compound; system; theory; remark; result
Mg0.5Ti0.5O1.29N0.14/SiGe3 heterojunction; -; DFT-r2SCAN; "a learned potential made the glass; this method failed its lab check"; "gate insulator density ρ_ins 3.349 g/cm3; optical dielectric constant of the insulator 4.166"
Pt3Nb/ZrO2 stack; -; r2SCAN with HSE06 band edges; "a learned potential made the glass; doubtful"; p-type barrier height 3.264 eV
Cd in place of Al or Ga at the interface of AlN on GaN(0001); 2.85×10¹⁴ per cm²; DFT-HSE06; -; "site energy when replacing gallium in the interior of GaN, with the main interface site taken as zero 0.03 eV; energy on the Ga site in the first atomic layer of GaN relative to the main interface site 0.01 eV; energy difference ΔE (Al site in the 2nd AlN atomic plane minus main interfacial site) 0.00 eV; site energy when replacing aluminum in the interior of AlN, with the main interface site taken as zero 0.11 eV"
rhombohedral LaAlO3(11-20)/cubic Y2O3(110) stack; -; r2SCAN+rVV10; -; "work of separation (WoS) 1.54 J/m²; minimum interfacial distance 2.19 Å; interface dipole potential step ΔV 1.88 eV"
HfO2(010) (Pbca) grown on polar orthorhombic ZrO2(100); -; r2SCAN+rVV10 with HSE06 band edges; -; "valence band offset Ev(HfO2) − Ev(ZrO2) -0.29 eV; conduction band offset Ec(HfO2) − Ec(ZrO2) 0.22 eV"
interstitial F at the NiGe(101)/Ge(111) interface; 1.79 x 10^14 cm^-2; DFT-HSE06; "another sort of site lies lower; an idealized interface; the same calculation in r2SCAN failed its lab check"; "E_seg (from bulk Ge) -1.75 eV; E_seg (relative to bulk NiGe) -2.93 eV; energy to move the dopant from the germanium interior to the NiGe interior 1.18 eV"
face-centered cubic Pt(111)/hexagonal MgTe(11-20) stack; -; r2SCAN+rVV10; -; "minimum interfacial distance 2.54 Å; interface dipole potential step ΔV 1.37 eV"
amorphous Y0.8Sr0.2O1.02N0.25 on GaN; -; dielectric-dependent PBE0; a learned potential made the glass; calculated Eg of the dielectric 3.598 eV